crystal, case, theory, remark, result
otherwise hydrogen-terminated Si(110) surface, "reaction SnH3* + H* → SnH2* + H2(g) (elimination from an adsorbed fragment; the group's H leaves with the other site's H) at two bonded surface atoms (Si-SnH3 and Si-H), 1.25 nm² cell", RPBE//r2SCAN+rVV10, "not checked against measurements; the path ends above the lowest product, and the step's own rise may be far lower; the path's product lies well above the lowest", "overall barrier height including desorption, max(Ej − Ei) over all states i and later states j 1.78 eV"
amorphous SiO₂ with a surface OH density of 4.1 nm⁻², "etch step (*O)SiF3 + HF(g) + MeOH(g) → *OH + CH3OH(g) + SiF4(g) (HF breaking the last Si-O back bond, with MeOH as the proton's relay; once the site has reacted with 2 HF), at the Si that starts bonded to F at 1.56, F at 1.57, F at 1.57 and O at 1.60 Å, whose 1.60 Å bond breaks, 1.45 nm² cell", rev-vdW-DF2//r2SCAN+rVV10, "r2SCAN+rVV10 missed its lab check on barriers; a better way to the gas may need less; a higher saddle may lie on the way; a lower path may exist; one patch of a glass that a learned potential made; one site of one small amorphous model; the saddle covers only a later part of the step; the surface is metastable, as it has a lower form", "maximum energy increase from any state to any later state along the reaction path, counting desorption 1.41 eV"
adsorbate-free (11̄02) surface of alpha-phase Al₂O₃, "etch step *OH + *OH → *O + H2O(g) (H2O forming from OH and a neighbouring OH; once the site has reacted with 2 HBr), 1.22 nm² cell", RPBE//r2SCAN+rVV10, not checked against measurements; a higher saddle may lie on the way; includes a rearrangement after desorption; the initial surface may have a lower form, "maximum energy increase from any state to any later state along the reaction path, counting desorption 2.19 eV"
fluorine-passivated wurtzite ZnO(101̄0) with 11.9 fluorine atoms per nm², "ligand transfer F* + BF2Cl → Cl* + BF3, which hands Cl to a top Zn atom (originally bonded to 4 F and 1 O), 1.34 nm² cell", rev-vdW-DF2//r2SCAN+rVV10, "r2SCAN+rVV10 missed its lab check on barriers; no saddle was found; the barrier from the intact adsorbed state is unknown; the surface is metastable, as it has a lower form", "highest overall barrier between any state and a later state, with the desorption step counted 0.57 eV"
"OH/H₂O-terminated AlN(0001) (3:1 ratio, all topmost Al sites occupied)", "etch step *Al + *OH + HCl(g) → *Al-Cl + H2O(g) (HCl turning OH into H2O), 1.00 nm² cell", r2SCAN+rVV10, "not checked against measurements; a higher saddle may lie on the way; includes a rearrangement after desorption; other bonds change too; the polar slab has an unscreened field; the saddle covers only a later part of the step; the saddle may be that of another motion; the surface is metastable, as it has a lower form", "maximum energy increase from any state to any later state along the reaction path, counting desorption 0.59 eV"
N ingress at the Si-terminated (111) face of NiSi₂, "the most weakly bound atom of an adsorbed layer of 5.9 N atoms/nm² (3 per cell), with the others left on the surface, from its most stable site on the surface to that up to 2.58 Å deep", RPBE on rescaled rev-vdW-DF2 geometries, "not checked against measurements; the layer reconstructs the surface, and other reconstructions may be lower; a whole plane shifted sideways, so it may depend on the slab's size; the saddle leads to a state with a displaced host atom", overall ΔE‡ (no ZPE correction) 1.41 eV
hydroxylated rutile SnO₂(110) with 4.7 terminal OH and 4.7 bridging OH per nm², "reaction O-H* + Sn(OtBu)4 → O-Sn(OtBu)3* + tBuOH (first ligand exchange), 1.29 nm² cell", HSE06-D3(BJ)//r2SCAN+rVV10, "r2SCAN+rVV10 missed its lab check on barriers; no saddle was found; sensitive to the slab's thickness; the path ends above the lowest product, and the step's own rise may be far lower", "energetic span δE, max(Ej − Ei) with state j after state i, desorption included 0.63 eV"
outward N diffusion at stepped Ru(101̄5), "1.0 N atoms/nm², from its most stable site up to 2.15 Å deep to that on the surface", RPBE on rescaled rev-vdW-DF2 geometries, the same calculation in rev-vdW-DF2 missed its lab check, overall ΔE‡ (no ZPE correction) 0.00 eV